DFT results

[HSE06@PBE] HfZrGe2O8 (I-4), +1.6% biaxial strain in the (001) plane, other dimensions held: theoretical band-gap energy = 5.54 eV
[r²SCAN] half-Heusler TiPtGe (F-43m), +1% biaxial strain in the (111) plane, other dimensions held: theoretical band-gap energy = 1.03 eV